First-principles data

At the TM level, the (100) surface plane of Zr2CSi (space group Pmn2_1) (slab thickness = 8.0 Å) (remark: doubtful: it includes the strain energy of another functional's geometry) shows a surface formation energy of 1.8 J m-2.
According to r2SCAN meta-GGA, a (10-11) surface slab of Sn4Ir3 (about 7 Å thick, with germanium in place of the outermost tin) has an electron work function of 4.8 eV.
At the optB88-vdW level, an isolated sheet of ordered WSe0.5Te1.5 (space group Cm) (thickness of 4 layers) (remark: doubtful) shows an ionization potential of 4.2 eV.
According to PET-OMat-S (machine-learned potential), the neutral Y vacancy (V_{Y}) (4-fold site) in Y4CaSrS8 (space group R3m) (28-atom supercell, referenced to the pure elements) (remark: doubtful: the cells may differ in a second way, such as a distortion that only some of them made, so their differences needn't come from the stated change) has a formation energy of 6.9 eV.
At the vdW-DF3-opt1 level, the (110) surface plane of AuV8 (space group I4/mmm) (slab thickness = 18.8 Å) shows an electron work function of 4.8 eV.
At the r2SCAN+SOC level, a neutral Ta vacancy (site 5 of 7) in Ta7NbN4 (space group P3m1) (48-atom cell, from the pure elements) (remark: doubtful: it includes the strain energy of another functional's geometry) shows a formation energy of 2.3 eV.
At the HSE06 hybrid DFT level, the (100) surface plane of ZnNa2SiSe4 (space group I-4) (slab thickness = 10.0 Å) shows an electron affinity of 3.1 eV.
According to DFT (PBEsol), the (100) surface plane of GaNbZr (space group P4/nmm) (slab thickness = 5.7 Å) has a surface formation energy of 2.3 J m-2.
At the DFT (PBEsol) level, Ag on the Zr site (Ag_{Zr}) in Co7Zr4Ge6 (space group Im-3m) (substitution level 1/8) shows a density of states N(E) averaged over approximately EF ± 0.4 eV of 0.511 states/eV per atom.
According to SG4, the (001) surface plane of Al5Ru6Nb (space group Immm) (slab thickness = 12.7 Å) (remark: doubtful: it includes the strain energy of another functional's geometry) has a surface formation energy of 2.6 J m-2.
At the HLE16 level, Mn on the P site (Mn_{P}) in wurtzite-derived Mg2PN3 (substitution level 1/6) shows a total magnetization of the cell of 2.001 Bohr magnetons and a maximum site-projected spin moment of 2.444 Bohr magnetons.
According to HSE06 hybrid DFT, Sn7LiRh4 (space group P1) (intermediate defect pair) (remark: doubtful: it includes the strain energy of another functional's geometry) has a pair interaction energy (negative = attractive) of 0.107 eV.
According to r2SCAN meta-GGA, the (10-10) surface of MgRuAs (space group P-62m) (11.6 Å film) has a computed bandgap of 0.0 eV.
According to HSE12, the (100) surface plane of Ga3ZnCa (space group I-4m2) (slab thickness = 4.2 Å) (remark: doubtful: it includes the strain energy of another functional's geometry) has a surface formation energy of 0.9 J m-2.
At the r2SCAN meta-GGA level, WPtNi2 (space group I-4m2) shows a volume per atom of 13 Å³/atom.
According to PET-OMat-S (machine-learned potential), the (001) surface plane of wolframite-type MoFeO4 (slab thickness = 9.8 Å) has a surface formation energy of 0.6 J m-2.
According to DFT (PBEsol), Bi8PdZnRh2 (space group I4/mmm) (remark: doubtful) has a density of states N(E) averaged over approximately EF ± 0.4 eV of 0.361 states/eV per atom and a ΔE_mix vs. P4/mmm RhPdBi4 and P4/mmm RhZnBi4 of -13.96 meV/atom.
At the r2SCAN meta-GGA level, HfBi2SrO6 (space group R3) shows a computed maximum gap around the Fermi energy of 3.474 eV and a computed energy separation between the highest filled and lowest empty states of 3.474 eV.
At the DFT (PBEsol) level, SnAlS2 (space group R-3m) shows a density of states N(E) averaged over approximately EF ± 0.2 eV of 0.177 states/eV per atom, an average vF of 8.679 10⁵ m/s, a Hill-averaged shear modulus GH of 26.97 GPa, an aggregate Young's modulus Y (VRH) of 71.66 GPa, a C11 of 124.2 GPa and a C12 of 42.32 GPa.
At the DFT (PBEsol) level, Al2Ag2Y (space group Fmmm) shows a density of states N(E) averaged over approximately EF ± 0.4 eV of 0.505 states/eV per atom.
At the HSE06 hybrid DFT level, the (11-20) surface plane of AlZnSbTe (space group R3m) (slab thickness = 8.7 Å) shows an ionization potential of 5.5 eV.
At the DFT (PBEsol) level, the neutral Cu vacancy (V_{Cu}) in CuSeO4 (space group C2/c) (36-atom supercell, referenced to the pure elements) shows a formation energy of 2.8 eV.
At the SevenNet-l3i5 (machine-learned potential) level, Zn2Be2MgS5 (space group R3m) shows a volume per atom of 18 Å³/atom.
At the rMS-RPBEl level, an isolated sheet of NiFeSe4 (space group C2/m) (thickness 1 layer) shows an electron work function of 5.1 eV.